Simulation summary

According to GGA-PBEsol, a (001)-oriented rock-salt SrS surface in Fm-3m (9.0 Å thick) has a mean distance to the nearest neighbour of 2.957 Å, a distance between the film's outermost nuclei of 5.973 Å and a shortest distance between two atoms of 2.928 Å.

According to GGA-PBE, a (100)-oriented VCoCu surface in I4mm (4.5 Å thick) has a work function of 4.05 eV.

At the GGA-PBE level, a (11-20)-oriented MgZnSe2 surface in P3m1 (6.2 Å thick) shows an ionization energy of 5.96 eV.

According to MACE-MPA-0 (machine-learned potential), Mn3CoIr2Ge6 in Cmmm has a formation energy of -0.14 eV/atom.

At the GGA-PBE level, a (110) film of YCu (about 7 Å thick, with Sc for the outermost Y) shows a work function of 3.45 eV.

According to LDA, a (010)-oriented TiTaGe2 surface in Amm2 (7.5 Å thick) has a mean distance to the nearest neighbour of 2.598 Å, a distance between the film's outermost nuclei of 5.818 Å and a shortest distance between two atoms of 2.569 Å.

At the GGA-PBE level, TaNb5N10 in Cm shows a hole mass (harmonic mean over directions) of 0.554 m_e.

According to GGA-PBE, the neutral palladium vacancy in Ag3Pd in Pm-3m (32-atom simulation cell) has a density of states within about 0.4 eV of the Fermi level of 0.286 states/eV per atom.